DFT results

We ran DFT-r2SCAN on a HfSi2(110) slab (Cmmm) and found that its surface formation energy is 1.41 J m⁻².
We ran DFT-r2SCAN on a full-Heusler YPd2Pb(110) slab and found that its surface formation energy is 0.99 J m⁻².
We ran r2SCAN+rVV10 on a La2ThSi2(001) slab (P4/mbm) and found that its surface formation energy is 1.31 J m⁻².
We ran r2SCAN+rVV10 on a L12 Pt3Pb(110) slab and found that its surface formation energy is 1.54 J m⁻².
We ran DFT-PBE on the (110) surface of La3Si2 (P4/mbm) and found that its surface formation energy is 0.93 J m⁻².
When the (0001) surface of PbSnTe2 (R-3m) is calculated with r2SCAN+rVV10, the surface formation energy is 0.40 J m⁻².
We ran DFT-PBE on the (103) surface of Rh2AlH2 (I4/mmm) and found that its surface formation energy is 1.12 J m⁻².
We ran DFT-r2SCAN on an YCuSb(311) slab (F-43m) and found that its surface formation energy is 0.84 J m⁻².
When a MgPtAu(100) slab (Cmmm) is calculated with DFT-r2SCAN, the surface formation energy is 1.29 J m⁻².
When a Sr3Pb(221) slab (Pm-3m) is calculated with DFT-PBE, the surface formation energy is 0.43 J m⁻².
We ran r2SCAN+D4 on an YGeCl5(012) slab (P2_1/m) and found that its surface formation energy is 0.18 J m⁻².
When a ThCu2Si2(112) slab (I4/mmm) is calculated with DFT-r2SCAN, the surface formation energy is 1.50 J m⁻².
When a Hf4NS(0001) slab (P6_3/mmc) is calculated with DFT-r2SCAN, the surface formation energy is 1.63 J m⁻².
We ran r2SCAN+rVV10 on a CuMo2N3(10-11) slab (P-6m2) and found that its surface formation energy is 2.42 J m⁻².
When the (0001) surface of Pd2ZrAl (P63/mmc) is calculated with DFT-r2SCAN, the surface formation energy is 1.70 J m⁻².
We ran r2SCAN+rVV10 on the (001) surface of KZr2TeS3 (I4/mmm) and found that its surface formation energy is 0.16 J m⁻².
We ran r2SCAN+rVV10 on a Na3TaI2F6(001) slab (P-1) (differently terminated) and found that its surface formation energy is 0.23 J m⁻².
We ran DFT-r2SCAN on a ScIr3B(100) slab (Pm-3m) and found that its surface formation energy is 2.16 J m⁻².
When a BaNiSn3(103) slab (I4mm) (without spin polarization) is calculated with DFT-r2SCAN, the surface formation energy is 0.71 J m⁻².
When the (01-18) surface of Y3ThN4 (R-3m) is calculated with DFT-PBE, the surface formation energy is 0.93 J m⁻².
When the (001) surface of ZrVSi (I4/mmm) is calculated with DFT-r2SCAN, the surface formation energy is 1.87 J m⁻².
When a BaGa(010) slab (Cmcm) is calculated with r2SCAN+rVV10, the surface formation energy is 0.39 J m⁻².
We ran r2SCAN+rVV10 on a LaAuSi(10-10) slab (P-6m2) and found that its surface formation energy is 1.42 J m⁻².
When the (0001) surface of 1T'''-MoS2 (P31m) is calculated with r2SCAN+rVV10, the surface formation energy is 0.19 J m⁻².
We ran r2SCAN+rVV10 on an YAlF6(01-12) slab (R-3) and found that its surface formation energy is 0.97 J m⁻².
We ran r2SCAN+rVV10 on a Ra3ScPo2S3(11-20) slab (P6_3/mcm) and found that its surface formation energy is 0.58 J m⁻².
When a LaPd2Tl(111) slab (Fm-3m) is calculated with DFT-r2SCAN (remark: perhaps lowered by a distortion), the surface formation energy is 0.89 J m⁻².
When a HfPdAg(110) slab (I4mm) is calculated with DFT-r2SCAN, the surface formation energy is 1.60 J m⁻².
We ran r2SCAN+rVV10 on the (001) surface of ZrP2 (Pnma) and found that its surface formation energy is 1.61 J m⁻².
When the (001) surface of BaRu2AsP (P4/mmm) is calculated with DFT-r2SCAN, the surface formation energy is 0.65 J m⁻².
We ran r2SCAN+rVV10 on the (110) surface of Zr2Au (I4/mmm) and found that its surface formation energy is 2.08 J m⁻².
We ran r2SCAN+rVV10 on the (100) surface of Ca3PtN (Pm-3m) and found that its surface formation energy is 0.87 J m⁻².